Calculated properties

Calculations on one added water molecule (whole or as two hydroxyls) in amorphous InGaZnO4 of low density (5.24 g/cm³) (at a site beside a void where it rests at charge 0 as two hydroxyls, with O bonded to Ga at 1.97 Å, Zn at 2.06 Å, In at 2.42 Å, and O bonded to Ga at 1.96 Å, Ga at 1.98 Å) with DD-PBE0 (remark: a learned potential made the glass; not checked against measurements, and a related check on crystals missed; one site in one model) yield an energy as two hydroxyls less that as the whole molecule of -0.34 eV.